When the etch step CH2F2(g) → CH2F (on 1 P) + F (on 1 In) (CH2F2 breaking its C-F bond) on bare (110) facet of InP (1.47 nm² cell) is calculated with transition-state theory on ωB97M-V//r2SCAN+rVV10 (remark: not checked against measurements), the log10(rate/s⁻¹) per free site, from the gas at 1 Torr and 25 °C is -10.7, the log10(rate/s⁻¹) per free site, from the gas at 1 Torr and 250 °C is -5.4, the log10(rate/s⁻¹) per free site, from the gas at 1 Torr and 600 °C is -2.3, the log10 of the surface reaction rate constant in s⁻¹ at 25 °C, from the adsorbed state is -6.8, the log10 of the surface reaction rate constant in s⁻¹ at 250 °C, from the adsorbed state is 1.1 and the log10 of the surface reaction rate constant in s⁻¹ at 600 °C, from the adsorbed state is 5.4. We ran r2SCAN+rVV10//rev-vdW-DF2 on H loss from Si$_3$H$_8$* to give SiH$_3$SiH$_2$SiH$_2$* and H* on the Si-terminated (110) facet of Mo$_3$Si already carrying 7.4 Br adatoms per nm² (1.35 nm² cell) (remark: the same calculation in rev-vdW-DF2 missed its lab check on clean surfaces' barriers; the layer rearranges into a higher form than its reference, and a lower one may exist; only an estimate, as no saddle converged; it binds differently on the clean surface) and found that its difference in gas-referenced transition-state energy between the covered and clean surfaces (covered − clean) is 2.76 eV. When a Cl atom (in AlCl2; bonded to Al; Cl-Al 2.16 Å) of reacted AlCl3 (split into AlCl2 (on F and O) and Cl (on Zn)) on fluorinated ZnO(10-10) (wurtzite) with F at 11.9 per nm² (coverage 0.75 per nm²) is calculated with HSE06 ΔSCF on r2SCAN+rVV10 geometries (remark: its lab check passed, but had no case like this; the surface is metastable, as it has a lower form; other products may be lower), the Cl 2p3/2 core-level binding energy (CLBE, from the surface's pre-adsorption vacuum level, aligned to one measured peak) is 205.65 eV. We ran LAK on r2SCAN geometries on an O atom (bonded to 3 Ga and 1 Zn at 1.83 to 2.44 Å) in amorphous Ga-Zn mixed oxide with a molar Ga-to-Zn ratio of 5:1 (defect-free, quenched sample 3) (remark: such values missed their lab check; a learned potential made the glass) and found that its ¹⁷O QCC (C_Q) is 4.05 MHz.